Simulation summary

Crystal; System; Functional; Remark; Result
β-Si3N4(0001) with 6.0 NH2 and 6.0 NH per nm²; "etch step (*N)2(*NH)SiF + HF(g) + H2O(g) → (*N)2SiF2···*NH2 + H2O(g) (HF adding across the Si-N back bond (to *NH), with H2O as the proton's relay; biaxially strained by -4%), 1.38 nm² cell"; transition-state theory on HSE06-D3(BJ)//r2SCAN+rVV10 with a ωB97M-V cluster correction; "r2SCAN+rVV10 missed its lab check on barriers; other bonds change too; the products lie above the transition state; this method's largest rise lies between other states"; "log10 of the elementary-step rate constant in s⁻¹ from the adsorbed state at T = 25 °C -15.9; log10 of the elementary-step rate constant in s⁻¹ from the adsorbed state at T = 250 °C -3.8; log10 of the elementary-step rate constant in s⁻¹ from the adsorbed state at T = 600 °C 2.5"
OH-terminated α-cristobalite SiO2(101), 4.9 single SiOH/nm²; "reaction O-Mn(C5H5)* + N2H4 → O-Mn(NHNH2)* + CpH (co-reactant's ligand exchange; following O-H* + MnCp2 → O-Mn(C5H5)* + CpH; the grafted Mn is bonded to one O and one OH of the surface), 1.63 nm² cell"; transition-state theory on r2SCAN+rVV10; "this method missed its lab check on barriers; the products lie above the transition state; the reference surface isn't in its lowest form"; log10 k_ads→TS (k in s⁻¹) at 400 °C 5.6
bare Ge(100) surface with buckled (asymmetric) dimers ordered p(2×2); reaction H2S → SH* + H* (dissociative adsorption), 1.28 nm² cell; transition-state theory on HSE06-D3(BJ)//r2SCAN+rVV10; r2SCAN+rVV10 missed its lab check on barriers; "log10 k_ads→TS (k in s⁻¹) at 100 °C 8.9; log10 k_ads→TS (k in s⁻¹) at 200 °C 9.5; log10 k_ads→TS (k in s⁻¹) at 300 °C 9.9; log10 k_ads→TS (k in s⁻¹) at 400 °C 10.2"
clean Si(001)-(2×1) surface with rebonded SB step edges; reaction NH3(g) → NH2* + H* (dissociative adsorption) at the two atoms of the upper terrace's last dimer (bare Si and bare Si), 4.73 nm² cell; transition-state theory on rev-vdW-DF2//r2SCAN+rVV10; "r2SCAN+rVV10 missed its lab check on barriers; the steps were kept buckled, though a level form with spins is lower in some methods"; log10 k_ads→TS (k in s⁻¹) at 1000 °C 9.3
otherwise unpassivated Si(001)-(2×1) with Ge in the topmost layer; "reaction PHC(CH3)3* → PH* + H* + CH2C(CH3)2(g) (β-hydride elimination; the group's β H atom goes to a surface Ge atom that is two bonds from its site) at the two atoms of one dimer (Ge-PHC(CH3)3 and Ge-H), 2.36 nm² cell"; transition-state theory on RPBE//r2SCAN+rVV10; not checked against measurements; "log10 k (k in s⁻¹) at 400 °C -1.6; log10 k (k in s⁻¹) at 600 °C 1.8; log10 k (k in s⁻¹) at 800 °C 4.0; log10 k (k in s⁻¹) at 1000 °C 5.4"